DFT results

## W2Mo8Cr in C2/m, No. 12, (100) surface, 7.6 Å film
HSE12 results
density of electronic states g(E) within roughly 0.2 eV on either side of the Fermi level: 0.552 states/eV per atom

## LaPbSbO6 in P312, No. 149
HISS results
computed minimum direct band gap: 4.726 eV

## Sc2VNi9 in P4/mmm, No. 123, Nb dopant on a vanadium site, 1 in 4
r2SCAN+rVV10 results
energy of substitution: -0.2 eV

## In3Ga2As2Sb3 in I-4m2, No. 119, (100) surface, 6.6 Å film
HSE06 results
computed band gap Eg: 0.3 eV

## K2Po in Fm-3m, (111) surface, 4.8 Å film
HSE06 results
nearest-neighbor distance averaged over all atoms: 3.612 Å
distance between the top and bottom atomic planes of the slab: 2.306 Å
minimum distance between any two atoms: 3.612 Å

## Cs2OsO2Cl4 in I4/mmm, No. 139
MACE-MPA-0 (machine-learned potential) results
remark: without LO-TO splitting
highest Γ-point phonon frequency: 866 cm-1

## Hf3V2Ge3 in P63/mcm, No. 193, Mo dopant on a Hf site, 1 in 12
r2SCAN results
unit-cell edge length a: 7.691 Å
lattice parameter c: 5.175 Å
mean distance between the dopant and its 5 nearest neighbours: 2.644 Å
change in average atomic volume: -1.244 %

## barium copper tin sulfide (BaCu2SnS4) in P3121, No. 152, Br dopant on a S site (site 1 of 2), 1 in 12
r2SCAN results
unit-cell edge length a: 6.421 Å
lattice parameter c: 15.77 Å
mean distance between the dopant and its 3 nearest neighbours: 2.838 Å
change in average atomic volume: 2.671 %

## Heusler TiCu2Al, Zr dopant on a Ti site, 1 in 8
r2SCAN+SOC results
energy of substitution: -0.1 eV

## CsPtF6, slab cut parallel to the (11-20) plane, about 8 Å thick (on the ordered crystal's own axes), with Cl for the outermost F
PBEsol results
nearest-neighbor distance averaged over all atoms: 2.140 Å
vertical distance between the top and bottom atoms: 7.909 Å
nearest-neighbour separation between a substitutional atom and the host film: 2.241 Å

## La2Ni2Ga in Cmmm, No. 65, neutral La vacancy, 30-atom cell
r2SCAN results
density of electronic states g(E) within roughly 0.4 eV on either side of the Fermi level: 0.722 states/eV per atom

## YPt2Pd3 in C2/m, No. 12, Zn dopant on a Pt site (next to 6 Pd and 6 Pt), 1 in 12
PBEsol results
energy of substitution: -0.4 eV